First-principles data

With DFT (r2SCAN), we obtain for Si on C's site near the interface of nitrided SiO2 on the polar faces of 4H-SiC (3.1 Å into the 4H-SiC from interface 2, the C face, (000-1), of 4H-SiC against nitrided SiO2, at a site bonded to 4 Si) (remark: one site in one model; one charge is only metastable; includes a wider rearrangement of the stack; not converged with the cell's size; the same calculation in HSE06 missed its lab check) an ε(+4/+3) − E_VBM, 4H-SiC of -0.05 eV and an ε(+4/+1) − E_VBM, 4H-SiC of -0.09 eV.
Calculations on polar orthorhombic Hf0.75Zr0.25O2 with Ge substituting for 3.12% of the cations (stress-free, one quasi-random Hf23Zr8GeO64 cell) with DFT (r2SCAN) (remark: not checked against measurements) yield a K_VRH of 203 GPa and an isotropic aggregate shear modulus, (GV + GR)/2 of 107 GPa.
Calculations on an In atom (bonded to 5 O and 1 H; to 5 O without the defect; 2.00 Å from the defect) at an O vacancy holding two H (charge 0; as two H on metals; the missing O was bonded to 3 In; nearest metals In at 2.0 Å, In at 2.3 Å, In at 2.5 Å, Zn at 2.9 Å and In at 3.4 Å) in amorphous In-Zn oxide (In:Zn = 5:1) with HSE06 on r2SCAN geometries (remark: such values missed their lab check, which had only other elements; a learned potential made the glass; the sign means little, as η is near 1) yield a ¹¹⁵In nuclear quadrupole coupling constant (C_Q) of 44 MHz.
Calculations on Tc(Si) in β-silicon nitride [P63/m, hexagonal] (net spin 1 μB at charge -2 and 0 μB at charge -3, in a metastable form at charge -2) with DD-r2SCAN (remark: one charge is never the lowest (negative U); such barriers missed their lab check, and real ones can be far lower) yield an electron capture barrier Eb (classical, CCD, initial charge state q = -2) of 1.77 eV and a non-radiative electron-capture barrier by Marcus theory, starting from charge state -2 of 1.49 eV.
Calculations on a single F atom adsorbed on free-standing monolayer 2H-WS2 under −2% biaxial strain with r2SCAN+rVV10 + spin-orbit coupling (remark: such values missed their lab check) yield a (1+/0) level relative to the valence band maximum of 0.04 eV, a (1+/0) level's depth below the conduction band minimum of 1.72 eV, a CTL (+1/0) w.r.t. vacuum of -5.61 eV, a (0/1−) level relative to the valence band maximum of 0.76 eV, a (0/1−) level's depth below the conduction band minimum of 1.00 eV and a CTL (0/-1) w.r.t. vacuum of -4.89 eV.
With r2SCAN molecular dynamics, we obtain for one impact of a neutral 25 eV H atom on W(110) without adsorbates (incident along the normal, on a line that passes 0.87 Å from W at the top and 0.84 Å from W 2.1 Å below the top, slab at 0 K, depths below the host's highest atom, negative above it) (remark: one trajectory, not a mean; leaves out the loss to the electrons, which may be larger) a ΔE_pot(t = 55.2 fs) of 0.32 eV.
With PBEsol ΔSCF on r2SCAN+rVV10 geometries, we obtain for a Cl atom (in Cl2OV; bonded to V, and to Hf of the surface) of the adsorbed product of the step O-H* + VOCl3 → O-VOCl2* + HCl on hydroxylated m-HfO2(-111) with terminal and bridging OH coverages of 2.3 and 2.3 nm⁻² (coverage 0.76 per nm²) (remark: its lab check passed, but had no case like this; the product may have lower forms) a Cl 2p3/2 core ionization energy (relative to the vacuum level of the surface with no adsorbate, calibrated using one experimental peak) of 203.82 eV.
Calculations on an O atom (bonded to 2 Ga and 1 Zn; 3.00 Å from the defect) at interstitial H (charge +1; as a hydroxyl; nearest metals Ga at 2.4 Å, Ga at 2.4 Å, Ga at 2.7 Å, In at 3.1 Å and Ga at 3.1 Å) in amorphous In-Ga-Zn oxide (In:Ga:Zn = 1:4:1) with DFT (r2SCAN) (remark: not checked against measurements; a learned potential made the glass; without the cell's charged background, about 0.2 eV higher per unit of positive charge; with the core hole its sign may differ) yield an O 1s binding energy shift in the initial-state approximation, relative to the O mean in the pristine film of 0.07 eV and an O 1s BE shift (initial state only, same atom, defective minus pristine) of -0.01 eV.
With r2SCAN+rVV10, we obtain for Ge(100)-(2×1) passivated with one H per dimer atom (two per dimer) at an adsorbed HF coverage of 1.6 per nm² (1.28 nm² cell) (remark: a rebuilt layer, which a real surface needn't reach; from a provisional projection) a mean ICOHP per H-Ge bond, added H with 1 Ge neighbors of -5.94 eV and a mean hydrogen–germanium bond order (ICOBI) for added hydrogen bound to 1 Ge of 0.94.
With r2SCAN+rVV10 on r2SCAN geometries, we obtain for the recoil ejection of MoN from the surface of (100)-oriented molybdenum with 1.3 × 10¹⁴ nitrogen atoms/cm² added to its bare surface (kick along the outward normal to the group MoN as a whole with ligands that it shared with its neighbours, which has 9 Mo-Mo and 4 N-Mo bonds to the surface and whose Mo lies 0.60 Å below the highest atom, 0.79 nm² cell at 0 K) (remark: the same calculation in r2SCAN missed its lab check on differences between elements' cohesive energies; r2SCAN probably overstates the slab's magnetism) a neutral MoN removal energy at frozen geometry of 11.51 eV.
With DD-r2SCAN, we obtain for Se(O) in monoclinic gallium oxide (on the O site with 4 Ga neighbours at a mean 2.01 Å, net spin 0 μB at charge +4 and 1 μB at charge +3, in a metastable form at charge +3) (remark: it has rearranged away from the named sites; one charge is never the lowest (negative U); an unsure charge correction; the host also self-traps holes; such barriers missed their lab check, and real ones can be far lower) a height of the crossing point above the initial-state minimum in the configuration coordinate diagram, hole capture at q = +3 of 0.11 eV.
Calculations on a Ga atom (bonded to 4 O; 3.33 Å from the defect) at an O vacancy (charge 0; the missing O was bonded to 1 In and 2 Ga; nearest metals Ga at 1.4 Å, In at 2.0 Å, Ga at 2.7 Å, Ga at 2.9 Å and Ga at 3.3 Å) in a-InGaO (In:Ga = 1:5) with LAK on r2SCAN geometries (remark: such values missed their lab check; a learned potential made the glass) yield a ⁷¹Ga QCC (C_Q) of -19.5 MHz.